Simulation summary

Formula & Symmetry & Theory & Remark & Theoretical min. direct gap [eV] \\
\hline
MgTa2S6 & Imm2, orthorhombic & PBEsol & doubtful: the gap is so narrow that the bands may be crossed or inverted & 0.139 \\
CuAgSO4 & I-4 & revM06 & - & 4.950 \\